Simulation summary

PET-OMat-S (machine-learned potential) run on hcp Ag (space group P6_3/mmc), (11-20) surface plane, 4.3 Å thick film finished: γ_surf = 0.85 J m-2; vs expt.: Ag (Fm-3m): mean surface energy 1.14 J/m² (crystal-vapour)
RPBE run on tetragonal AgGaS2, neutral interstitial Ag, 32-atom supercell, referenced to the pure elements (remark: doubtful: it includes the strain energy of another functional's geometry) finished: formation energy E_f = 2.64 eV
PET-OMAD-S (machine-learned potential) run on orthorhombic Pt2GeSi (space group Pmn2_1) finished: V/N = 15.5 Å^3/atom
PBEsol run on trigonal InGa2ScN4 (space group P3m1), (11-20) surface plane, 6.7 Å thick film finished: CBM depth below vacuum = 3.57 eV
PBEsol run on SiGe (space group Imm2), (100) surface, 3.9 Å film, hydrogen-capped finished: distance between the slab's top and bottom atomic planes, not counting H = 1.953 Å, d_min (non-H atoms only) = 2.341 Å
HSE06+D3(BJ) run on trigonal InGa3Se4 (space group P3m1), Cd substitutional on In, 1 out of 4 (remark: doubtful) finished: total spin moment per cell = 0.500 μ_B, largest single-site spin moment (m_max) = 0.109 μ_B
PBEsol run on cubic Li3Au (space group Fm-3m), Ga substitutional on Li (next to 8 Li), 1 out of 24 finished: average DOS within approximately ±0.4 eV of the Fermi level = 0.331 states/eV per atom
PET-OMat-S (machine-learned potential) run on tetragonal La2AlFeO6 (space group P4/mmm) finished: mixing enthalpy with respect to Pm-3m LaAlO3 and Pm-3m LaFeO3 = -12.42 meV/atom
PBE run on trigonal NbMoCN (space group P3m1), (11-20) surface plane, 8.8 Å thick film finished: average DOS within approximately ±0.2 eV of the Fermi level = 0.394 states/eV per atom
LAK run on trigonal Sn2S3Te (space group P3m1), neutral Sn vacancy (next to 6 S), periodic cell with 24 atoms (remark: doubtful: the cell, or its vacuum, may be too small for this result) finished: average DOS within approximately ±0.4 eV of the Fermi level = 0.218 states/eV per atom
PET-OMAD-S (machine-learned potential) run on Hf3CN2 (space group C2/m) finished: modulus of rigidity (Hill average) = 166.6 GPa, modulus of elasticity (Hill average) = 409.6 GPa, ν (Hill average) = 0.229, longitudinal sound speed in the polycrystalline material = 5.893 km s⁻¹, polycrystalline shear wave velocity = 3.492 km s⁻¹, Debye characteristic temperature from elastic data = 507.9 K
r2SCAN+rVV10+SOC run on TiGeSi (space group F222) finished: average DOS within approximately ±0.4 eV of the Fermi level = 0.331 states/eV per atom
PBE+D3 run on cubic Zn3HgS4 (space group P-43m) finished: V/N = 20.9 Å^3/atom
PBE+D3(BJ) run on trigonal Ga2SeS (space group P-3m1), ultrathin sheet, 2 layers thick finished: ionization energy = 5.80 eV
PBE run on quartz (SiO2) (space group P3_121), neutral Li at an interstitial site, Si-rich environment, 27 atoms per supercell finished: formation energy E_f = 1.35 eV
LDA run on Sb2Se2Te, neutral Te on the Sb site (next to 3 Se and 3 Te) in a sheet, periodic cell with 35 atoms (remark: doubtful) finished: E_vac − EF = 4.19 eV